Simulation summary

| Crystal | Space group | Method | Energy of mixing from Zn2SeTe and Zn2STe in the P-4m2 structure [meV/atom] |
|---|---|---|---|
| ordered ZnSe₀.₂₅S₀.₂₅Te₀.₅ | P4̄2m | Stillinger-Weber (force field) | 1.024 |